ordered In0.2Ga0.8P [I-4, no. 82] | PET-OMat-S+D3(BJ) (machine-learned potential) | formation energy from the elements -0.35 eV atom⁻¹
Ir2PdNiSi2Ge2 [Pm] | MACE-MPA-0 (machine-learned potential) | atomic volume 14.8 Å3/atom
Ge2 Mn1 Re1 [P2_1, no. 4] | SevenNet-l3i5 (machine-learned potential) | formation energy from the elements -0.06 eV atom⁻¹
D023 ZrAl3(100) slab, d_slab = 6.0 Å | PBE | electron work function 4.27 eV; vs lab value: ZrAl3 (phase not stated): work function 3.31 eV (1400 K, approximate)
MgSiSb2 [Pna21], (010) surface, 13.5 Å film | MACE-MPA-0+D3(BJ) (machine-learned potential) | surface energy 0.59 J m⁻²
ordered Sn0.5Ge0.5O2(100) slab [Pmn2_1, no. 31], d_slab = 6.1 Å | PBE | ionization potential (IP) 7.41 eV
ordered AlTe0.5Se0.5, point defect As_{Te} (site 3 of 3) in a sheet, dopant: As, 16.7% | HSE03 | ionization potential (IP) 5.68 eV
Co4 Nb1 Ti1 [F-43m, no. 216], point defect Mo_{Nb}, sublattice concentration 1/4 | PBE+D2 | electronic density of states near the Fermi level (within about 0.4 eV) 1.541 states/eV per atom | spin polarization near the Fermi level -11.69 % | maximum atom-resolved spin moment 0.498 Bohr magnetons
pre-perovskite PbTiO3 [I4/m, no. 87], vanadium substitutional on titanium, dopant: V, 12.5% | LDA | total magnetic moment per cell 1 Bohr magnetons | maximum atom-resolved spin moment 0.928 Bohr magnetons
Cs1 I3 [Pnma, no. 62], point defect Te_{I} (4-fold site), sublattice concentration 1/24 | PBEsol (remark: doubtful: the result may have an error that comes from the set-up or the analysis) | avg. dopant–NN distance (2 neighbors) 2.930 Å
Pt3Ni5Si8 [Cm], neutral Si-on-Ni antisite (site 2 of 4), 32-atom cell, from the pure elements | SevenNet-l3i5 (machine-learned potential) | E_form 1.88 eV
Mg2 Sb3 [P-3m1, no. 164] | r²SCAN | computed energy band gap 0.00 eV
ordered In0.75Ga0.25Sb [P-43m, no. 215], point defect Hf_{Ga}, sublattice concentration 1/4 | r²SCAN (remark: doubtful) | total magnetic moment per cell 0.926 Bohr magnetons
ordered GaSe0.25S0.75 [Cm, no. 8], free-standing 2D crystal, 1L nanosheet | r2SCAN+D3(BJ) (remark: doubtful) | harmonic mean of the directional hole effective masses 2.871 mₑ
orthorhombic La2Ti2O7 [Cmc2_1, no. 36], point defect In_{Ti} (site 2 of 2), sublattice concentration 1/8 | PBEsol | total magnetic moment per cell 1 Bohr magnetons | maximum atom-resolved spin moment 0.412 Bohr magnetons
Br1 Cu2 Se1 [R3m, no. 160], point defect Cl_{Br}, sublattice concentration 1/7 | PET-OMAD-S (machine-learned potential) | substitutional energy -0.17 eV
Ca1 Li1 P1(10-10) slab [P-62m, no. 189], d_slab = 12.0 Å | LDA | ionization potential (IP) 3.09 eV
Nb1 Zn2 Zr1(010) slab [Amm2, no. 38], d_slab = 9.5 Å | optB88-vdW | electronic density of states near the Fermi level (within about 0.2 eV) 1.051 states/eV per atom
ordered Al0.5Ga0.5P [P-4m2, no. 115] | PBE | frequency of the highest optical mode at Γ in the computed cell 423.5 cm-1 | E_mix (ref. GaP and AlP, both F-43m) 3.082 meV per atom
In1 Na1 S2(11-20) slab [R-3m, no. 166], d_slab = 5.7 Å | PBE (remark: doubtful: it includes the strain energy of another functional's geometry) | surface energy 0.53 J m⁻²
chalcopyrite AgGaS2(110) slab [I-42d, no. 122], d_slab = 8.2 Å | HSE06+D3(BJ)-ATM | CBM depth below vacuum 3.97 eV
O5 Ta2(010) slab [Cmmm, no. 65], d_slab = 6.5 Å | HSE03 | computed energy band gap 3.15 eV; vs lab value: bulk O5 Ta2 (orthorhombic): band gap 4.1 eV
Si3C2Ge [I-4m2], (100) surface, 8.1 Å film | PBEsol | electron work function 4.56 eV
Cs2LiVS4 [Fddd] | revPBE | computed energy band gap 1.65 eV